Calculated properties

crystal; symmetry; system; method; average nearest-neighbor outward relaxation at the defect site [Å]; maximum atomic displacement in the host lattice [Å]
IrRhCuSi; F-43m; neutral v_{Si}, 32-atom host supercell; r²SCAN; 0.047; 0.075